DFT results

Q: What does LDA + Kubo-Greenwood on PBEsol geometries give for randomly placed F atoms on N sites in ZrN (Fm-3m) (12.0 per 100 lattice sites, or 24% of the N sites, atoms at rest, averaged over directions) (remark: many defects may have changed form on relaxing)?
A: The residual resistivity ρ0 is 123 μΩ-cm and the concentration-normalised residual resistivity of the defects is 10 μΩ cm per % of sites.

Task: estimate the HSE06 on r2SCAN geometries result for an O atom (bonded to 1 Ga and 3 Zn; 3.79 Å from the defect) at an O vacancy (charge 0; the missing O was bonded to 1 Ga and 3 Zn; nearest metals Zn at 1.4 Å, Zn at 1.8 Å, Zn at 1.8 Å, Ga at 3.2 Å and Zn at 3.2 Å) in amorphous Ga-Zn oxide (Ga:Zn = 1:2) (remark: such values missed their lab check; a learned potential made the glass; includes a lasting rearrangement of the glass).
Answer: C_Q(¹⁷O) 3.53 MHz

Task: estimate the GGA-PBEsol result for Al substituting for Mo at the coincidence interface of tetragonal MoSi2(110) with Ta-terminated WC-type TaN(0001) (one solute atom per 0.71 nm², matched at 4:9 surface cells, rotated by 0.1°, TaN strained by 2.8% and 2.5%) (remark: the same calculation in r2SCAN missed its lab check; an idealized interface, with no sites tried inside the TaN; the conductor would break within itself first).
Answer: free-surface minus interface segregation energy per solute atom (Rice-Wang, negative = embrittling), with the solute on the TaN fracture surface -0.43 eV

Q: What does ωB97M-V/SMD//B3LYP-D4 give for the reaction of HF with Hf(OH)3–OHf(OH)3 (model compound for HfO2) that cleaves the Hf–O linkage in aqueous solution (+1 explicit H₂O, etchant 1 mol/L, metal coordinates the incoming group first) (remark: this method missed its lab check; the metal has fewer neighbors than in many solids, so may react far more easily than its film; the metal may hold too few waters; ωB97M-V's barriers on metals are below measured ones; forms with a further bridge, which can be much lower, were left out)?
A: The Gibbs energy of activation at 25 °C taken as the largest increase from the reactants or any preceding minimum is 68.1 kJ/mol and the log10 of the pseudo-first-order Eyring rate constant per bond in s⁻¹ at 25 °C and 1 mol/L etchant is 0.9.

Q: What does GGA-PBEsol give for Sr/Ge co-substituted wurtzite GaN with cation-site fractions of 16.7% Sr and 16.7% Ge (no applied stress, one quasirandom Ga32Sr8Ge8N48 supercell, single-domain homogeneous reversal by way of the h-BN-type structure) (remark: the same calculation in r2SCAN+rVV10 missed its lab check; real films switch at far lower fields)?
A: The intrinsic coercive field from max. dE/dP along the path, forward switching is 45.9 MV/cm and the Ec (intrinsic, max. path slope, backward) is 46.0 MV/cm.

Task: estimate the PBEsol on HSE06 geometries result for Si(N)-Ti(Si) in β-silicon nitride (charge 0, spin 1/2, on the N site with 3 Si at a mean 1.73 Å, about Cs symmetry, nucleus: Si with 4 N at 1.71 to 1.75 Å, 3.48 Å from the atom with the most spin, mean of 2 alike).
Answer: spin density integrated over the atom's Voronoi cell 0.004 electrons

Task: estimate the r²SCAN result for a single oxygen vacancy with an added NH unit near the amorphous Al2O3/amorphous InGaZnO4 heterointerface (0.2 Å from interface 1 on the amorphous InGaZnO4 side) (remark: one site in one model; a metastable level in HSE06; the glass itself may hold the carrier; the passivant doesn't stay bonded at the defect; the defect moves or rebonds away from this site; includes a wider rearrangement of the stack; an unsure charge correction; the same calculation in HSE06 missed its lab check).
Answer: +4/+3 trap level above the valence band edge of amorphous InGaZnO4 0.63 eV

Task: estimate the r²SCAN result for N(O)-N(O) in wurtzite zinc(II) oxide (P63mc, no. 186) (charge -1, Cs symmetry, local vibrational mode: the 2nd highest of 3, shared by the defect's N and N) (remark: may lie within the host's longitudinal optical band).
Answer: proportion of the vibrational mode's kinetic energy carried by the defect N with the larger separation from its closest Zn 0.53, modal KE fraction on the defect N with the smaller d_min(N–Zn) 0.29, greater of the fractional contributions to the mode kinetic energy from the 2 Zn neighbours 1.93 Å away from the N of the defect 0.02, kinetic energy fraction of the mode localized on the smaller contributor of the 2 Zn neighbors at 1.93 Å from the defect N 0.02 and polar angle of the atomic motion, measured from c, for the defect N with the larger minimum N–Zn separation 90 deg

Q: What does r2SCAN-D4//ωB97X-D3(BJ) give for the gas-phase protolysis Ti(N(CH3)2)3Cp + HCOOH → Ti(N(CH3)2)3(HCOO) + CpH (remark: the same calculation in ωB97M-V missed its lab check on transition metals' reaction enthalpies)?
A: The ΔrH(298 K) is -34.6 kJ/mol.

Q: What does r²SCAN give for La on Al's site in α-Al2O3 (R-3c) (net spin 2 μB at charge +2 and 1 μB at charge +1) (remark: one charge would lose its carrier to a band)?
A: The mass-weighted atomic displacement between the relaxed +2 and +1 charge states is 1.08 amu^½ Å and the peak atomic displacement for the +2/+1 charge-state pair is 0.06 Å.

Q: What does HISS give for C interstitial defect in the vicinity of the nitrided SiO2/4H-SiC{0001} polar-face interface (5.9 Å into the 4H-SiC from interface 1, the Si face, (0001), of 4H-SiC against nitrided SiO2, bonded to 1 C + 2 Si at charge +2, bonded to 1 C + 3 Si at charge -2, Fermi level at the VBM of 4H-SiC, against graphite) (remark: one site in one model; its rebonding leaves an atom further out short of a bond; not checked against measurements)?
A: The formation energy, charge state -1 is 9.39 eV and the formation energy, charge state -2 is 12.36 eV.

Task: estimate the r²SCAN result for a vacancy of O next to interstitial H in monoclinic HfO2 (P21/c) (on the O site with 3 Hf neighbours at a mean 2.08 Å, net spin 0 μB at charge +1 and 1 μB at charge 0) (remark: one charge is never the lowest (negative U); this method missed its lab check).
Answer: (0/+) level relative to the valence band maximum 4.44 eV and (0/+) level's depth below the conduction band minimum 0.14 eV